Simulation summary

compound	symmetry	system	functional	result
Ca2V2O7	No. 12	(110) face, 5.6 Å thin film	PBEsol	electron affinity (EA) 3.67 eV
Sn3Cu2Ag	No. 167	-	r2SCAN	density of states N(E) averaged over approximately EF ± 0.4 eV 0.335 states/eV per atom; formation energy referenced to the P63/mmc phases of SnCu and SnAg 27.53 meV atom⁻¹
Ga3N2P	No. 156	(11-20) face, 5.1 Å thin film	PBEsol	ionization potential 5.23 eV
BaSiP2O8	C2/m	Ge substituting for Si, 1 in 4	MVS	computed maximum gap around the Fermi energy 6.362 eV; computed HOMO-LUMO gap 6.362 eV